Computed values

crystal, symmetry, system, method, result
CdZn3Ge2O8, No. 166, on the lattice of CdZn3Sn2O8, r2SCAN meta-GGA, mean distance to the nearest neighbour 1.940 Å; mean distance from the Ge site to its 4 nearest neighbours 1.829 Å
AlB2-type VB2, -, +1.5% shear strain between [0001] and [1-100], r2SCAN meta-GGA, mean distance to the nearest neighbour 1.906 Å; shortest distance from V to its first shell of neighbours 2.272 Å; longest distance from V to its first shell of neighbours 2.307 Å